[harmonic transition-state theory on RPBE//rev-vdW-DF2] SiH2I* → SiHI* + H* on the Si-terminated TaSi2(10-12) surface: log10 of the forward rate constant in s⁻¹ (200 °C) = 11.1, log10 of the forward rate constant in s⁻¹ (300 °C) = 11.5, log10 of the forward rate constant in s⁻¹ (400 °C) = 11.8, log10 of the backward rate constant in s⁻¹ (300 °C, per site at unit coverages) = 8.6
[HSE06 on r²SCAN+rVV10 geometries] polar orthorhombic (Pca21) Hf0.5Zr0.5O2 with Gd on 6.25% of the cation sites and Ta on 6.25% of the cation sites, stress-free, one quasi-random Hf14Zr14Gd2Ta2O64 cell, uniform polarization reversal with oxygen crossing the cation planes, through Pbcm (remark: 4f levels left out): theoretical band gap (at the transition state) = 5.22 eV
[HSE06 (partly with r²SCAN force constants) + T-matrix and Boltzmann transport] wurtzite GaN, P dopant on a Ga site (P_Ga), defects of charge +2 at 1×10²⁰ cm⁻³, no scattering by free electrons or holes, mean over crystal directions (remark: the same calculation in r2SCAN missed its lab check on dopants that give free carriers; the defect's scattering is probably a little low): reduction of the lattice thermal conductivity at 300 K = 37 %, added thermal resistivity at 300 K = 2.5 m K/kW
[PBEsol ΔSCF on r²SCAN+rVV10 geometries] bare (110) face of RuAl, surface Ru atom (bonded to H, 6 Al and 4 Ru, and to 2 C and Pt of the adsorbate; 0.5 Å above the adsorbate-free surface's top heavy atom) beside intact adsorbed Pt(MeCp)Me3, areal coverage of 1.00 per square nanometer (remark: its lab check passed, but had no case like this; partly dissociated, with a bond stretched by over 18%; its calibration, in a metal, may not carry over; at best metastable, as a reacted form is lower): core-level Ru 3d5/2 binding energy (from the Fermi level, calibrated to one measured line) = 279.37 eV
[r²SCAN-D4//ωB97X-D3(BJ)] intermediate complex in the ligand exchange MoO2Br2 + BCl3 → MoO2BrCl + BBrCl2 in the gas phase, on the singlet surface, new bonds made with the old ones still present (remark: not checked against measurements): enthalpy at 298 K relative to the separated reactants = 46.0 kJ/mol
[r2SCAN] amorphous In-Zn oxide (In:Zn = 1:3), In atom (bonded to 5 O; to 6 O without the defect; 2.62 Å from the defect) at an O vacancy holding two H (charge +2; as one H on metal and a hydroxyl; the missing O was bonded to 2 In and 2 Zn; nearest metals Zn at 1.8 Å, Zn at 2.3 Å, In at 2.5 Å, In at 2.6 Å and Zn at 2.8 Å) (remark: not checked against measurements; a learned potential made the glass; without the cell's charged background, about 0.2 eV higher per unit of positive charge; with the core hole its sign may differ): initial-state In 1s binding-energy shift (relative to its element's mean in the defect-free film) = -0.23 eV, initial-state In 1s binding-energy shift (relative to the same atom without the defect) = 0.16 eV
[rev-vdW-DF2//r²SCAN+rVV10] clean Y2O3(111) slab with the bixbyite structure, reaction Y* + HCOOH(g) → Y(HCOO)* + H* (on O) at a top Y atom (originally bonded to 5 O), surface area of 1.94 nm² per cell (remark: not checked against measurements; a state may be metastable): reaction energy of the ligand's uptake = -2.48 eV
[transition-state theory on optB88-vdW//r²SCAN+rVV10] bare molybdenum(110), reaction Ru(C6H6)(chd) → C12H13Ru* + H* (by C-H scission; Ru(C6H6)(chd) = (benzene)(1,3-cyclohexadiene)ruthenium), lateral cell area 1.12 nm², under 10 Pa of gas (remark: r2SCAN+rVV10 missed its lab check on sticking probabilities; assumes that the H is carried off; crowded by its periodic images; the adsorbed molecule has a nearly broken bond): log10 of the net rate per site in s⁻¹, ignoring competing reactions (150 °C) = -4.6, log10 of the net rate per site in s⁻¹, ignoring competing reactions (250 °C) = -1.3, log10 of the net rate per site in s⁻¹, ignoring competing reactions (350 °C) = 1.0, log10 of the net rate per site in s⁻¹, ignoring competing reactions (450 °C) = 2.7
[transition-state theory on optB88-vdW//r²SCAN+rVV10] a-SiO2 slab with 4.1 surface OH per nm², reaction O-H* + HfCp(NMe2)3 → O-Hf(C5H5)(NMe2)2* + HNMe2 (HfCp(NMe2)3 = (cyclopentadienyl)tris(dimethylamido)hafnium) at a full inhibitor layer of butyl(dimethylamino)dimethylsilane (bound by SiMe2(nBu)(NMe2) + H* → SiC6H15* + C2H7N; 2.1 per nm²), lateral cell area 1.45 nm², under 10 Pa of gas (remark: not checked against measurements; a spectator ligand has slipped on or left its metal; an unconfirmed saddle; one patch of a glass that a learned potential made; the slab has a lower form; with estimated vibrations): log10 of the reverse rate constant in s⁻¹ (250 °C) = 12.3
[PBE0-D3(BJ)/SMD//B3LYP-D4] H2SO4-mediated Si–O bond scission in the SiO2 model cluster Si(OSiH3)(OH)2-OSiH3 in water, associative reaction path, 1 M etchant as a preformed complex, 3 added explicit waters (remark: this method missed its lab check; the change with temperature is unreliable): log10 of the Eyring rate per bond in s⁻¹ (80 °C, 1 mol/L of preassociated etchant) = 0.4, log10 of the Eyring rate per bond in s⁻¹ (160 °C, 1 mol/L of preassociated etchant) = 0.7
[rev-vdW-DF2] coincidence interface of Ir(111) with two sheets of graphene, lattice-matched at 13:16 surface cells with a 13.9° twist, mismatch strain of -0.5% and -0.5% taken up by graphene (remark: not checked against measurements; an idealized interface; its electronic or magnetic state is unsure): work of cleaving inside the Ir, leaving its interfacial layer attached = 5.50 J/m²
[TASK on r²SCAN+rVV10 geometries] 2H-WS2 (P63/mmc) with Nb on 12.5% of the W sites (2.3×10²¹ cm⁻³), bulk layered crystal, periodic array of neutral dopants, at the undoped r2SCAN+rVV10 lattice, no spin-orbit coupling (remark: the same calculation in HSE06 missed its lab check): theoretical change in the band gap (undoped host with as many holes in jellium) = 0.011 eV, optical effective mass (undoped host with as many holes in jellium) = 0.839 m_e, unscreened plasma energy (undoped host with as many holes in jellium) = 1.94 eV
[RPBE] C11b MoSi2(110) / 4 atomic planes of rock-salt TiN(001) / C11b MoSi2(110) junction, stack listed bottom to top, 6:12:6 surface unit cells, maximum strain 2.5%, twist between close-packed rows of successive crystals 3° then 3° (remark: the same calculation in r2SCAN missed its lab check; an idealized interface): work of adhesion (between the TiN and the upper MoSi2) = 0.82 J/m²
[harmonic transition-state theory on optB88-vdW//rev-vdW-DF2] CH3C(CH)O* → CH3CCH* + O* on the Si-terminated CoSi2(111) surface (remark: the same calculation in rev-vdW-DF2 missed its lab check on barriers): log10 of the forward rate constant in s⁻¹ (200 °C) = -1.0, log10 of the forward rate constant in s⁻¹ (300 °C) = 1.3, log10 of the forward rate constant in s⁻¹ (400 °C) = 3.0, log10 of the backward rate constant in s⁻¹ (300 °C, per site at unit coverages) = 2.2
[harmonic transition-state theory on rev-vdW-DF2] Ir(C2H4)–acac bond cleavage in Ir(C2H4)(acac)*, leaving Ir(C2H4)* and acac*, on Ir(111), acac: acetylacetonate (remark: this method missed its lab check on barriers; no saddle, and the path may rise further): log10 of the forward rate constant in s⁻¹ (200 °C) = 8.3, log10 of the forward rate constant in s⁻¹ (300 °C) = 9.4, log10 of the forward rate constant in s⁻¹ (400 °C) = 10.1, log10 of the backward rate constant in s⁻¹ (300 °C, per site at unit coverages) = 9.1
[transition-state theory on r²SCAN+rVV10] bare (100) face of TiN, MoO2Cl2 adsorbed on a full inhibitor layer of 1,3-dimethylimidazol-2-ylidene (bound by IMe → C5H7N2* + ½ H2; 3.4 per nm²), lateral cell area 1.78 nm², under 10 Pa of gas (remark: not checked against measurements; its electronic state is in doubt; with estimated vibrations): log10 of the equilibrium fractional coverage by the intact molecule, ignoring reactions (400 °C) = 0.0
[r2SCAN] amorphous mixed oxide of indium, gallium and zinc in the atomic proportions 4:1:1, O atom (bonded to 1 In and 2 Ga; 3.80 Å from the defect) at an O vacancy holding one H (charge +1; as H on metal; the missing O was bonded to 3 In and 1 Ga; nearest metals In at 2.1 Å, Ga at 2.2 Å, In at 2.3 Å, In at 2.7 Å and Zn at 3.0 Å) (remark: not checked against measurements; a learned potential made the glass; without the cell's charged background, about 0.2 eV higher per unit of positive charge; with the core hole its sign may differ): initial-state O 1s binding-energy shift (relative to its element's mean in the defect-free film) = 0.35 eV, initial-state O 1s binding-energy shift (relative to the same atom without the defect) = -0.02 eV
[HSE06 on r²SCAN+rVV10 geometries] van der Waals stack of 4 WSe2 monolayers arranged as AbA/BcB/AbA/BcB, notation starts at the bottom, capitals mark anions, subject to a perpendicular field D/ε0, positive when directed upward, structure kept fixed (remark: not checked against measurements): out-of-plane electronic polarizability per area over ε0 (slope of the potential step against the field) = 22.02 Å
[HSE06] zinc-blende AlAs (F-43m, cubic), Na at an interstitial site (Na_i): distance from the Na atom to its nearest neighbour, Al (charge +1) = 2.64 Å
[r2SCAN] amorphous mixed oxide of indium, gallium and zinc in the atomic proportions 1:1:4, Ga atom (neighbours O at 1.85, 1.85 and 1.87 Å; nearest metal Zn at 3.07 Å; 1.76 Å from the defect) with the most spin in its sphere at an O vacancy (charge +1; the missing O was bonded to 1 Ga and 2 Zn; nearest metals Ga at 1.8 Å, Zn at 2.0 Å, Zn at 2.3 Å, Zn at 3.1 Å and Zn at 3.1 Å) (remark: a learned potential made the glass; this form is never the stable one in HSE06): net s spin on the atom (in its PAW sphere) = 0.101 electrons, net p spin on the atom (in its PAW sphere) = 0.106 electrons, net d spin on the atom (in its PAW sphere) = 0.005 electrons
[rev-vdW-DF2//r²SCAN+rVV10] fluorinated rutile GeO2(110), with 5.6 terminal F and 5.6 bridging F per nm², etch step *GeF2 + HCl(g) → *GeF2-Cl + H (on 1 O) (HCl splitting its H-Cl bond), at a site with one Ge that starts bonded to O at 1.84, O at 1.84, O at 1.86, O at 1.86, F at 1.92 and F at 1.92 Å, 1.07 nm² cell (remark: not checked against measurements; other bonds change too; sensitive to the slab's thickness; the product isn't quite the equation's): reaction energy (from the separated reactants to the product) = 2.03 eV
[optB88-vdW//rev-vdW-DF2] the reaction SiH2F2* → SiHF2* + H* on Si-terminated Mo3Si(110) (remark: not checked against measurements): reaction energy (each species adsorbed separately) = 0.38 eV
[HSE06 on r²SCAN+rVV10 geometries] Pca2_1 Hf0.5Zr0.5O2 (010) slab in vacuum (2 cation layers), c-axis polarization, alternating hafnium and zirconium planes, uncovered surfaces (remark: not checked against measurements; the film left that phase as it relaxed, and what it became depends on the search): excess energy per surface area (mean of both faces, relative to the crystal) = 1.580 J/m², energy relative to the bulk monoclinic (P21/c) phase = 1376.4 meV per cation, magnitude of the difference between its faces' vacuum levels = 0.00 eV
[r2SCAN] diamond cubic Si (Fd-3m, cubic), Si-vacancy-assisted migration of Si-site C, path: the lowest for long-range travel, charge 0 (remark: a change of spin could lower the barrier; a rival form or path lies close; this method missed its lab check): lowest principal value of the saddle's elastic dipole less the ground state's orientation average (positive if it expands the crystal) = -5.4 eV, middle principal value of the saddle's elastic dipole less the ground state's orientation average (positive if it expands the crystal) = -3.6 eV, highest principal value of the saddle's elastic dipole less the ground state's orientation average (positive if it expands the crystal) = 13.7 eV